Computed values

When the Cu–Ca complex (Cu_{i}–Ca_{Hf}) in m-HfO2 (charge 0, spin 1/2, about C1 symmetry, nucleus: Ca with 7 O at 2.19 to 2.40 Å and 1 Cu at 2.52 Å, part of the defect, 2.52 Å from the atom with the most spin) is calculated with DFT-HSE06 (remark: the isotropic part lacks core polarization), the isotropic ⁴³Ca hyperfine coupling a is 1.55 MHz and the axial ⁴³Ca hyperfine coupling b (A∥ = a + 2b) is -0.10 MHz.

We ran DFT-HSE06 on the Zr–Ca complex (Zr_{Al}–Ca_{Al}) in AlN (charge +1, spin 1/2, about C1 symmetry, nucleus: Ca with 5 N at 2.16 to 2.76 Å, part of the defect, 2.19 Å from the atom with the most spin) (remark: the isotropic part lacks core polarization) and found that its isotropic ⁴³Ca hyperfine coupling a is -18.2 MHz and its axial ⁴³Ca hyperfine coupling b (A∥ = a + 2b) is -8.92 MHz.